Computed values

Task: estimate the PBE result for Ti2Ag (space group I4/mmm) (+1.5% biaxial strain in the (001) plane).
Answer: V/N 17.5 Å³/atom